Computed values

DD-PBE0 on HSE06 geometries predicts that the V(O)–Ga(Ti) complex in rutile TiO2 (space group #136) (charge 0, spin 1/2, about C1 symmetry, nucleus: Ti with 6 O at 1.84 to 2.06 Å, 2.82 Å from the atom with the most spin) (remark: the defect's images may have set the spin's place) has a net spin within the atom's Voronoi cell of 0.113 electrons.

r²SCAN predicts that a Ga atom (with a share of the trapped electrons; neighbours O at 1.83, 1.91 and 1.97 Å; nearest metal Zn at 2.34 Å; 4.07 Å from the defect) at interstitial H (charge -1; as a hydroxyl; nearest metals Zn at 2.2 Å, Zn at 2.3 Å, Zn at 2.4 Å, Zn at 2.5 Å and Zn at 2.8 Å) in amorphous GaZnO_x (Ga/Zn = 1/1) (remark: such values missed their lab check; a learned potential made the glass; metals trap two of the electrons; includes a lasting rearrangement of the glass; the sign means little, as η is near 1) has a ⁷¹Ga quadrupolar coupling constant C_Q of -30.0 MHz and an EFG asymmetry parameter η of 0.97.